DFT results

With DFT (r2SCAN), we obtain for V2GaSn [Cmmm] a D_calc of 6.39 g/cc, an E_compound − E_competing phases of 109 meV per atom, a cohesive energy (E_coh) of 3.97 eV per atom and a total density of states (TDOS) at EF of 0.37 per eV per atom.
With DFT (r2SCAN), we obtain for Ge₂HfN₅Y [No. 11] a volume of 12.0 Å^3/atom.